DFT results

Compound & Case & Theory & Remark & Result \\
\hline
bare anatase TiO2(101) & surface Ti atom (bonded to 5 O, and to I of the adsorbate; 0.8 Å below the adsorbate-free surface's top heavy atom; one of 2 alike) beside intact adsorbed SiH2I2, coverage 0.86 per nm² & HSE06 ΔSCF on r2SCAN+rVV10 geometries & its lab check passed, but had no case like this; its calibration, in a metal, may not carry over; at best metastable, as a reacted form is lower; less sure for a transition metal in a compound & binding energy E$_{b}$ of the titanium 2p3/2 level with respect to the vacuum level of the surface without adsorbates (calibrated to one measured line) 463.49 eV \\
pristine TiN(100) & surface Ti atom (bonded to 5 N, and to Cl and Ti of the adsorbate; level with the adsorbate-free surface's top heavy atom) beside the adsorbed product of the step TiCl4 → TiCl3* + Cl*, adsorbed at an areal density of 0.86/nm² & PBEsol ΔSCF on r2SCAN+rVV10 geometries & its lab check passed, but had no case like this; not fully relaxed in its magnetic state; its calibration, in a metal, may not carry over; the product may have lower forms & Ti 2p3/2 binding energy (referenced to the Fermi level, calibrated to one measured line) 454.67 eV \\